DFT results

1. orthorhombic TiSi (space group Pnma), I_i diffusion, I substituting for Si and displacing it when at rest, top saddle along the 3D diffusion path, I bonded to 3 Si and 4 Ti, host Ti shifted off ideal lattice positions: r2SCAN minimum I-Si distance 2.35 Å, minimum I-Ti distance 2.38 Å, off-centre distance of iodine from the closest ideal titanium site (vacated) 1.31 Å, iodine hopping distance 1.89 Å